DFT results

compound; symmetry; case; method; remark; result
monoclinic HfO2; P21/c; Ba on Hf's site next to interstitial Li, charge -1, atom: O with 1 Li at 1.89 Å, 2 Hf at 1.95 to 2.06 Å and 1 Ba at 2.40 Å, 1.9 Å from the defect; r2SCAN; -; "ground-state Bader charge of O -1.33 e; Bader charge difference Δq of O (defective minus pristine crystal) -0.04 e"
amorphous InGaZnO4 with 6.9 OH per nm²; -; "band of the bend of OH bonded to Ga and In (the highest in wavenumber of 5 such; one mode per cell) at the reacting site after the step O-SiH2(NEt2)* + H2O → O-SiH2(OH)* + HNEt2 (earlier: SiH2(NEt2)2 binds at O-H and loses NEt2 as HNEt2), 1.2 nm² cell"; PBEsol; "not checked against measurements; one small patch, and a learned potential made the glass; the product may have lower forms; rough, from few k-points"; absolute IR intensity A per cell (E ∥ surface, both directions summed) 150 km/mol
reaction cyclo[CCHCHCHCH]* → CHCHCHCHC* on Al/Cu-terminated θ-CuAl2(101); -; -; RPBE//rev-vdW-DF2; not checked against measurements; ΔE_rxn (species adsorbed separately) 0.95 eV
reaction MoH2(cyclo[CCHCHCHCH])(Cp)* → MoH2(Cp)* + cyclo[CCHCHCHCH]* on Mo/Si-terminated tetragonal MoSi2(110); -; -; RPBE//rev-vdW-DF2; "this method puts whole depositions too far uphill; an adsorbate's ring lies on the surface, and has nearly left its metal"; ΔE_rxn (species adsorbed separately) 0.51 eV
Rh; Fm-3m; randomly placed Cl atoms on Rh sites, 2.9 per 100 lattice sites, atoms at rest, averaged over directions; LDA + Kubo-Greenwood on PBEsol geometries; -; "residual electrical resistivity 11.8 μΩ-cm; specific residual resistivity of the defects ρ0/c 4.1 μΩ cm per % of sites"
Pca2₁ Hf0.5Zr0.5O2 with 12.5% Ti on the cation sites; -; (001) film at +2% biaxial strain, one quasi-random Hf14Zr14Ti4O64 cell, lowest unconstrained path found for polarization reversal in 32 formula units; PBEsol; "not checked against measurements; the path passes a structure below both polar states; its saddle is one of uniform reversal"; polarization switching barrier 0.4 meV per formula unit
a-InGaZnO (In:Ga:Zn = 2:1:2); -; "H atom (neighbours Zn at 1.64 Å (which has 3 O), In at 2.10 Å (4 O), In at 2.28 Å (5 O); nearest O at 2.71 and 2.74 Å) at an O vacancy holding two H (charge 0; as two H on metals; the missing O was bonded to 3 In and 1 Zn; nearest metals In at 2.0 Å, Zn at 2.1 Å, In at 2.2 Å, In at 2.3 Å and Zn at 3.6 Å)"; LAK on r²SCAN geometries; "such values missed their lab check, which had only other elements; a learned potential made the glass"; "²H quadrupole coupling C_Q (eQV_zz/h) 0.061 MHz; EFG tensor asymmetry 0.33"
germanium (100)-(2×1) surface whose dimers each carry one OH and one H, with OH always on the same side of the row; -; etch step (*Ge)2(*GeH)Ge(OH) + HF(g) → (*Ge)2(*GeH)GeF + H2O(g) (HF replacing OH), at the Ge that starts bonded to O at 1.80, Ge at 2.44, Ge at 2.45 and Ge at 2.52 Å, whose 1.80 Å bond breaks, 1.28 nm² cell; r²SCAN+rVV10; -; "Ge-F distance at the transition state (a bond that the reaction forms) 2.32 Å; O-H distance at the transition state (a bond that the reaction forms) 1.03 Å; scissile F–H bond length in the transition structure 1.47 Å; scissile Ge–O bond length in the transition structure 1.98 Å; transition-state imaginary frequency ν‡ (lower limit) 218 cm⁻¹"